compound	symmetry	system	method	remark	lowest antisite pair formation energy [eV]
CuSbSc	R3m, no. 160	elements: metals	r²SCAN	another defect is cheaper	3.10
GeSc2Se4	Fd-3m, no. 227	-	r²SCAN+rVV10	-	0.63
AgHgO4V	Imma, no. 74	-	r²SCAN	-	0.00
RbSc3Te5	C2/m, no. 12	elements: metals	r²SCAN+rVV10	another defect is cheaper	2.79
RbSe2Ta	P63/mmc, no. 194	elements: metals	r²SCAN+rVV10	-	7.78
BaCu2GeS2Se2	P3121, no. 152	elements: metals	r²SCAN	another defect is cheaper	2.23
GaNa10P6Ta	Cm, no. 8	-	r²SCAN	-	0.04
HfRaSe3	Pnma, no. 62	elements: metals	r²SCAN	-	4.10